{"formula": "Os", "sg": "P6_3/mmc", "case": "unsupported 4.97-nm-thick nanosheet with (0001) faces, made, 23 ML, T = 300 K, I ∥ [11-20]", "xc": "PBEsol on rescaled r²SCAN geometries", "remark": "not checked against measurements", "width-normalised Sharvin conductance G_Sh/W [G₀/nm]": 79.0, "ballistic electrical conductance divided by cross-section area [×10¹⁵ S/m²]": 1.24, "ballistic conductance per unit area relative to bulk": 1.04, "conductivity ratio σ/σ_bulk assuming equal, constant relaxation times": 0.984}
{"formula": "CuAl2", "sg": "I4/mcm", "case": "free-standing 0.57 nm thick (110) film, 5 atomic layers, both faces Al-terminated and cut 1.35 Å above the next Al layer, with 4.9 F atoms/nm² adsorbed in an ordered layer on the top face, 300 K, current along [1-1-1]", "xc": "RPBE on rescaled r²SCAN geometries", "remark": "not checked against measurements", "ballistic conductance per unit width at E − E_F = -0.2 eV [G₀/nm]": 4.32, "ballistic conductance per unit width at E − E_F = -0.1 eV [G₀/nm]": 4.78, "ballistic conductance per unit width at E − E_F = +0.1 eV [G₀/nm]": 5.32, "ballistic conductance per unit width at E − E_F = +0.2 eV [G₀/nm]": 4.53}
{"formula": "Pd2Si", "sg": "P-62m", "case": "free-standing 0.32 nm thick (11-20) film, 5 atomic layers, unlike faces with the top one Pd-terminated and cut 0.44 Å above the next Pd layer, 300 K, current along [1-100]", "xc": "PBEsol + non-self-consistent spin-orbit coupling on rescaled r²SCAN geometries", "remark": "not checked against measurements", "width-normalised Sharvin conductance G_Sh/W [G₀/nm]": 1.93, "ballistic electrical conductance divided by cross-section area [×10¹⁵ S/m²]": 0.466, "ballistic conductance per unit area relative to bulk": 1.36, "conductivity ratio σ/σ_bulk assuming equal, constant relaxation times": 0.722}
{"formula": "Al3Ti", "sg": "I4/mmm", "case": "unsupported 0.44-nm-thick nanosheet with (101) faces, made, D022 structure, 5 atomic layers, both faces Al-terminated and cut 0.87 Å above the next Al layer, 300 K, current along [010]", "xc": "RPBE on rescaled r²SCAN geometries", "remark": "not checked against measurements; functionals differ widely on its moments", "width-normalised Sharvin conductance G_Sh/W [G₀/nm]": 3.28, "ballistic electrical conductance divided by cross-section area [×10¹⁵ S/m²]": 0.575, "ballistic conductance per unit area relative to bulk": 1.07, "conductivity ratio σ/σ_bulk assuming equal, constant relaxation times": 0.949, "relative contribution of the majority spin channel to the total ballistic conductance [%]": 58}
{"formula": "Al3Sc", "sg": "Pm-3m", "case": "free-standing 0.71 nm thick (111) film, 3 atomic layers, with 3.5 F atoms/nm² adsorbed in an ordered layer on the top face, 300 K, current along [10-1]", "xc": "r2SCAN", "remark": "not checked against measurements", "width-normalised Sharvin conductance G_Sh/W [G₀/nm]": 2.44, "ballistic electrical conductance divided by cross-section area [×10¹⁵ S/m²]": 0.268, "ballistic conductance per unit area relative to bulk": 0.468, "conductivity ratio σ/σ_bulk assuming equal, constant relaxation times": 0.261}
{"formula": "AlNi", "sg": "Pm-3m", "case": "unsupported 3.04-nm-thick nanosheet with (110) faces, made, 15 ML, T = 300 K, I ∥ [001]", "xc": "RPBE on rescaled r²SCAN geometries", "remark": "not checked against measurements", "width-normalised Sharvin conductance G_Sh/W [G₀/nm]": 37.0, "ballistic electrical conductance divided by cross-section area [×10¹⁵ S/m²]": 0.926, "ballistic conductance per unit area relative to bulk": 0.959, "conductivity ratio σ/σ_bulk assuming equal, constant relaxation times": 0.845}
{"formula": "PtSi", "sg": "Pnma", "case": "unsupported 0.18-nm-thick nanosheet with (010) faces, made, 1 monolayer, 300 K, transport along [001]", "xc": "PBEsol + non-self-consistent spin-orbit coupling on rescaled r²SCAN geometries", "remark": "not checked against measurements; as cut, the layer is separate chains rather than a bonded sheet; partly reconstructed from the ideal cut", "width-normalised Sharvin conductance G_Sh/W [G₀/nm]": 0.904, "ballistic electrical conductance divided by cross-section area [×10¹⁵ S/m²]": 0.389, "ballistic conductance per unit area relative to bulk": 1.00, "conductivity ratio σ/σ_bulk assuming equal, constant relaxation times": 0.463}
{"formula": "MoSi2", "sg": "I4/mmm", "case": "unsupported 0.68-nm-thick nanosheet with (110) faces, made, 3-atomic-layer slab, ordered O adsorption on the top side at a coverage of 5.6 × 10¹⁴ atoms/cm², conduction along [1-1-1] at 300 K", "xc": "PBEsol on rescaled r²SCAN geometries", "remark": "not checked against measurements", "width-normalised Sharvin conductance G_Sh/W [G₀/nm]": 3.74, "ballistic electrical conductance divided by cross-section area [×10¹⁵ S/m²]": 0.427, "ballistic conductance per unit area relative to bulk": 2.75, "conductivity ratio σ/σ_bulk assuming equal, constant relaxation times": 1.71, "ballistic conductance relative to the clean film along the same crystal direction": 0.696}